We ran optB88-vdW on ordered PbS0.5Se0.25Te0.25 (P2/m) and found that its V/N is 30.1 Å³/atom. We ran MACE-MPA-0 (machine-learned potential) on K2Sb2HfS6 (P-3) and found that its V/N is 28.0 Å³/atom. We ran GGA-PBE on BaSrZrPbO6 (Pmmm) and found that its V/N is 15.4 Å³/atom. We ran PET-OMAD-S (machine-learned potential) on Ca5As3H (P6_3/mcm) and found that its V/N is 22.1 Å³/atom.